First-principles data

BEEF-vdW gives Cr<sub>5</sub>W [#65] a density of states within about 0.4 eV of the Fermi level of 0.769 states/eV per atom.

LDA predicts that Nb<sub>2</sub>SiC [#194] has a computed band gap of 0.0 eV.

PBEsol gives SnPb<sub>3</sub>O [#221] a density of states within about 0.4 eV of the Fermi level of 0.320 states/eV per atom and a highest zone-centre vibration of the computed cell of 94.77 cm⁻¹.

PBEsol gives Zn<sub>2</sub>Rb<sub>2</sub>AsP [#187] (superlattice period 1 + 1) a bulk modulus of 37 GPa.